gaseous Si(vinyl)F3, name: trifluoro(vinyl)silane by binary-encounter-Bethe (BEB) theory on G0W0 levels//ωB97X-D3(BJ) (remark: not checked against measurements) => k_ion (Maxwellian electrons, k_BT = 2 eV) 7.6e-17 m³/s, k_ion (Maxwellian electrons, k_BT = 3 eV) 8.6e-16 m³/s, k_ion (Maxwellian electrons, k_BT = 5 eV) 7.7e-15 m³/s, k_ion (Maxwellian electrons, k_BT = 10 eV) 5.2e-14 m³/s
amorphous HfO2 with 6.7 OH per nm², Cl atom (in Cl4Ta; bonded to Ta, and to Hf of the surface) of the adsorbed product of the step O-H* + TaCl5 → O-TaCl4* + HCl, coverage 0.84 per nm² by r²SCAN on r²SCAN+rVV10 geometries (remark: one small patch, and a learned potential made the glass; the product may have lower forms) => ground-state Bader charge of Cl -0.63 e, q_Bader(Cl) with the core hole (hole charge included) 0.04 e, ΔN_Bader of the adsorbate (core-hole state minus ground state, overestimates charge transfer) 0.17
pre-reactive complex for the protonolysis reaction WO(NH2)2F2 + NH3 → WO(NH2)3F + HF in the gas phase, multiplicity = 1 by ωB97X-D3(BJ) => distance between the H and F atoms that become bonded in the reaction 2.38 Å, bond order (Mayer) of the H–F bond formed on going from reactants to products 0.00
t-ZrO2 (112) slab in vacuum (P42/nmc, 8 cation layers), top and bottom surfaces each with 1 O swapped for as many NH per 37 Å², Miller indices of the 3.6 × 3.6 × 5.2 Å cell by one-shot HSE06 on r²SCAN+rVV10 orbitals and geometries (remark: not checked against measurements; sensitive to the arrangement of H; the k-mesh can miss a band edge) => electron affinity E_vac − E_C (bulk E_C, avg. of both faces) 1.46 eV
I-doped 2H-MoSe2 (P63/mmc) with 2.08% of Se sites substituted (6.7×10²⁰ cm⁻³), bulk layered structure, periodically repeated neutral impurities, r2SCAN+rVV10 lattice of the pure host, spin-orbit coupling not included by r²SCAN on r²SCAN+rVV10 geometries (remark: the same calculation in HSE06 missed its lab check; the sampled k-points may miss some valleys) => Drude effective mass of the pure host with as many conduction electrons on a homogeneous positive background 0.673 m_0, unscreened Drude plasma energy with the dopants replaced by jellium at the same free-electron density 1.17 eV
reaction Mo(C6H6)2* → Mo(cyclo[CCHCHCHCHCH])(C6H6)* + H* on Si-terminated tetragonal MoSi2(112) precovered with 4.8 I per nm², periodic surface cell of 1.65 square nanometres by harmonic transition-state theory on RPBE//rev-vdW-DF2 (remark: includes a transfer of charge that depends on the cell, and is probably overstated; the surface itself rearranges; the layer rearranges into a higher form than its reference, and a lower one may exist; only an estimate, as no saddle converged; may be too fast, as any rise to the separated fragments isn't counted) => log10 of the forward rate constant in s⁻¹ at 200 °C -21.8, log10 of the forward rate constant in s⁻¹ at 300 °C -15.9, log10 of the forward rate constant in s⁻¹ at 400 °C -11.8
aqueous [Ge(C3H2O4)2(OH)2]²⁻, octahedral, singlet, ligand bound by 4 carboxyl O; ligand, in any protonation state: malonate by ωB97M-V/SMD//B3LYP-D4 with no outer waters => IAO partial charge of Ge 1.68 e, mean intrinsic atomic orbital charge per malonate ligand -1.31 e, mean IAO charge of the hydroxo ligands -0.53 e, highest IAO charge on any H atom 0.393 e
gas-phase dissociation CoCp(NMe3) → CoCp + NMe3 by PBE0-D3(BJ)//ωB97X-D3(BJ) (remark: not checked against measurements) => bond dissociation energy (BDE) at 0 K 1.37 eV